bare Ru(0001), bis(ethylcyclopentadienyl)ruthenium adsorbed on a full inhibitor layer of pyridine (bound by pyridine → pyridine*; 2.5 per nm²), less one molecule per cell,, 1.57 nm² cell | r2SCAN+rVV10 | shortest distance from the molecule's H to the surface's Ru: 2.67 Å | height of the precursor's Ru above the undisturbed layer's top heavy atom: 2.2 Å | net Bader charge of the adsorbed molecule: -0.07 e